Fr2KTlBr6 [Fm-3m]; r2SCAN+rVV10; mean electron mass: 0.46 electron masses
C6H6AsBrO3 [P2_1/c]; r2SCAN+rVV10; mean electron mass: 9.40 electron masses